DFT results

1. a-InGaZnO₄ (cooling rate 3 K/ps), Ga atom (bonded to 5 O; 3.51 Å from the defect) at interstitial H (charge -1; as a hydroxyl; nearest metals Ga at 2.4 Å, In at 2.5 Å, In at 2.8 Å, In at 3.2 Å and Zn at 3.3 Å): HSE06 on r2SCAN geometries (remark: such values missed their lab check; a learned potential made the glass; it may ionize in a larger cell; metals trap two of the electrons, and in HSE06 such forms are almost never as stable as charge +1; includes a lasting rearrangement of the glass) quadrupole coupling C_Q of ⁷¹Ga -9.3 MHz
2. electron-induced heterolytic cleavage NSi₂H₆ → SiH₃NSiH₂⁺ + H⁻ in the gas phase, parent molecule: disilylaminyl radical: PBE0-D3(BJ)//ωB97X-D3(BJ) (remark: not checked against measurements) thermochemical threshold energy at 0 K 9.91 eV
3. clean Ru(0001), reaction [C4H9S]* + HfCp(OMe)3 → OMe* + [C4H9S]Hf(C5H5)(OMe)2 (HfCp(OMe)3 = (cyclopentadienyl)trimethoxohafnium) at a full inhibitor layer of butanethiol (bound by BuSH → C4H9S* + ½ H2; 5.7 per nm²), less one molecule per cell,, 1.57 nm² supercell: rev-vdW-DF2//r2SCAN+rVV10 (remark: not checked against measurements; the separated products may be too high) reaction energy (from the separated reactants to the separated products) 2.10 eV
4. SiMe3(NHSiMe3) adsorbed on hydroxylated bixbyite Y2O3(111), with 3.1 bridging OH per nm², associative (non-dissociative) adsorption at 0.52 nm⁻²: r2SCAN+rVV10 net Bader charge on the adsorbate -0.08 e, vacuum level shift on adsorption -0.04 eV